First-principles data

When BBr12Sc7 (R-3) is calculated with r2SCAN+rVV10, the effective mass of electrons is 2.20 m0.
We ran r2SCAN+U on F5MgNi (C2/c) and found that its hull distance is 43 meV per atom and its density ρ is 3.67 g cm⁻³.
When Ba3PtAs (P21/c) is calculated with r2SCAN+rVV10, the D(EF) with spin-orbit interaction is 0.48 per eV per atom.
We ran r²SCAN on HMg2NaO7Se2 (Pnma) and found that its zz component of the Na electric-field-gradient tensor in its principal axis system is 0.42 ×10²¹ V/m², its EFG asymmetry (Na) is 0.65, its magnitude of CQ(Na) is 1.05 MHz, its highest NQR transition frequency for Na is 0.559 MHz, its zz component of the H electric-field-gradient tensor in its principal axis system is 4.45 ×10²¹ V/m² and its EFG asymmetry (H) is 0.02.
We ran r²SCAN on Sc2TiAl9 (P4/mmm) and found that its elastic stiffness constant C11 is 204 GPa, its elastic stiffness constant C12 is 48.1 GPa, its elastic stiffness constant C13 is 49.6 GPa, its elastic stiffness constant C33 is 203 GPa, its elastic stiffness constant C44 is 79.7 GPa and its elastic stiffness constant C66 is 77.5 GPa.
When AlCa2GaIr2 (Ibam) is calculated with r²SCAN, the bulk modulus is 80 GPa.
We ran r²SCAN on BiIn4Sn2 (R-3m) and found that its In–In nearest-neighbor distance is 3.30 Å, its In–Sn nearest-neighbor distance is 3.34 Å and its Bi–Bi nearest-neighbor distance is 3.39 Å.
When Ca2Zn4In3Ga (P-4m2) is calculated with r²SCAN, the avg. Bader vol. (Ca) is 15.4 Å^3, the avg. Bader vol. (Zn) is 20.3 Å^3, the avg. Bader vol. (In) is 27.3 Å^3 and the avg. Bader vol. (Ga) is 22.2 Å^3.
When Ag2In3PtY3 (P-62m) is calculated with r²SCAN, the shear elastic modulus is 38.9 GPa, the Young's modulus E is 102 GPa, the transverse contraction ratio is 0.31, the density ρ is 8.30 g cm⁻³, the bulk modulus is 86.2 GPa and the universal elastic anisotropy index is 1.1.
We ran r2SCAN+rVV10 on La2PtSe (P6_3/mmc) and found that its 5d-projected local density of states at the Fermi level per eV per lanthanum atom is 0.38, its 4f-projected local density of states at the Fermi level per eV per lanthanum atom is 0.038, its 5d-projected local density of states at the Fermi level per eV per platinum atom is 0.035 and its 4p-projected local density of states at the Fermi level per eV per selenium atom is 0.031.
We ran r2SCAN+rVV10 on C10H8O4 (P-1) and found that its effective mass of electrons is 2.40 m0.
We ran r²SCAN on Au6CuSn (P4/mmm) and found that its bulk resistivity times mean free path along the axis where the product is largest is 10.5 ×10⁻¹⁶ Ω m².
When Fe3Sn (Pm-3m) is calculated with r²SCAN, the 3d-projected local density of states at the Fermi level per eV per iron atom is 0.36, the 5s-projected local density of states at the Fermi level per eV per tin atom is 0.038 and the 5p-projected local density of states at the Fermi level per eV per tin atom is 0.28.
When Am2CrO4 (I4/mmm) is calculated with r2SCAN+U, the zz component of the Cr electric-field-gradient tensor in its principal axis system is 2.26 ×10²¹ V/m², the EFG asymmetry (Cr) is 0.03, the magnitude of CQ(Cr) is 8.19 MHz and the highest NQR transition frequency for Cr is 4.10 MHz.
We ran r²SCAN on Ga5PdSr2 (Cmcm) and found that its zz component of the Pd electric-field-gradient tensor in its principal axis system is 15.9 ×10²¹ V/m², its EFG asymmetry (Pd) is 0.23, its magnitude of CQ(Pd) is 253 MHz and its highest NQR transition frequency for Pd is 75.2 MHz.
We ran r²SCAN on La2O7Ti2 (C2/m) and found that its ratio of bulk modulus to shear modulus is 3.62, its compressional wave velocity is 5.34 km s⁻¹, its shear sound velocity is 2.40 km s⁻¹, its vm is 2.71 km s⁻¹, its ΘD is 317 K and its minimum phonon thermal conductivity is 0.87 W/m-K.